Calculated properties

Within r²SCAN, stannous metaphosphate [Cc] is found to have a phonon free energy at 50 K of 91 meV atom⁻¹, a phonon free energy at 100 K of 89 meV atom⁻¹, a phonon free energy at 200 K of 78 meV atom⁻¹, a phonon free energy at 298 K of 61 meV atom⁻¹, a phonon free energy at 600 K of -23 meV atom⁻¹ and a phonon free energy at 1000 K of -186 meV atom⁻¹. Within r²SCAN, SrCaZnN2 [I4mm] is found to have a phonon free energy at 50 K of 49 meV atom⁻¹, a phonon free energy at 100 K of 46 meV atom⁻¹, a phonon free energy at 200 K of 33 meV atom⁻¹, a phonon free energy at 298 K of 10 meV atom⁻¹, a phonon free energy at 600 K of -99 meV atom⁻¹ and a phonon free energy at 1000 K of -301 meV atom⁻¹. clinohedrite (CaZnSiO4·H2O) was studied in r²SCAN, where its phonon free energy at 50 K equals 124 meV atom⁻¹, its phonon free energy at 100 K equals 123 meV atom⁻¹, its phonon free energy at 200 K equals 116 meV atom⁻¹, its phonon free energy at 298 K equals 104 meV atom⁻¹, its phonon free energy at 600 K equals 35 meV atom⁻¹ and its phonon free energy at 1000 K equals -104 meV atom⁻¹. Within r²SCAN, Li2Mg2Si4O11 [P-1] is found to have a phonon free energy at 50 K of 91 meV atom⁻¹, a phonon free energy at 100 K of 91 meV atom⁻¹, a phonon free energy at 200 K of 84 meV atom⁻¹, a phonon free energy at 298 K of 73 meV atom⁻¹, a phonon free energy at 600 K of 4 meV atom⁻¹ and a phonon free energy at 1000 K of -137 meV atom⁻¹.